{"formula": "TaMnRuGa", "sg": "F-43m", "case": "(110) surface, 8.5 Å film", "xc": "DFT-PBEsol", "work function [eV]": 4.70}
{"formula": "HfVGe", "sg": "P4/nmm, no. 129", "xc": "DFT-PBEsol", "density of states within about 0.2 eV of the Fermi level [states/eV per atom]": 0.413}
{"formula": "Zr2Zn3 (100) surface", "sg": "Fdd2, no. 43", "case": "9.3 Å thick film", "xc": "optPBE-vdW", "density of states within about 0.2 eV of the Fermi level [states/eV per atom]": 1.278}
{"formula": "HfNi2Cu", "sg": "I4/mmm", "case": "Sc substituting for Hf, 1 in 8", "xc": "DFT-PBEsol", "density of states within about 0.4 eV of the Fermi level [states/eV per atom]": 0.411}
{"formula": "BaLaAgS3 (010) surface", "sg": "P21/m, no. 11", "case": "6.4 Å thick film", "xc": "hybrid DFT (HSE06)", "theoretical band gap [eV]": 2.27}
{"formula": "Bi2O2Te", "sg": "I4/mmm", "case": "Sn substituting for Bi, 1 in 10", "xc": "hybrid DFT (HSE06)", "remark": "doubtful: it includes the strain energy of another functional's geometry", "substitution energy [eV]": 0.25}
{"formula": "TiPdNi4", "sg": "F-43m", "case": "neutral Pd-on-Ti antisite, 24-atom cell, from the pure elements", "xc": "DFT-PBEsol", "formation energy [eV]": 2.42}
{"formula": "ordered TiTa0.5Nb1.5Mo5", "sg": "Pmmm, no. 47", "xc": "MACE-MPA-0 (machine-learned potential)", "formation energy [eV/atom]": -0.11}
{"formula": "ScNiSn", "case": "thin (100)-oriented layer, approx. thickness 10 Å, Si instead of the outermost Sn", "xc": "DFT (r2SCAN)", "work function [eV]": 4.39}
{"formula": "Y6SiTe3S2", "sg": "C2/m", "case": "neutral Y vacancy (site 2 of 2), 36-atom cell, from the pure elements", "xc": "DFT-PBEsol", "formation energy [eV]": 2.50}
{"formula": "ordered TiBr0.5I2.5", "sg": "Amm2, no. 38", "case": "Se substituting for I (site 2 of 3), 1 out of 20", "xc": "r²SCAN+D3(BJ)", "remark": "doubtful", "lattice constant b [Å]": 12.38, "lattice constant c [Å]": 7.014, "mean distance from the doped site to its 2 nearest neighbours [Å]": 2.412}
{"formula": "Mg3Nb6O11", "sg": "P-3m1, no. 164", "case": "Si substituting for O (next to 1 Mg and 3 Nb), 1 out of 22", "xc": "hybrid DFT (HSE06)", "remark": "doubtful: it includes the strain energy of another functional's geometry", "substitution energy [eV]": 8.38}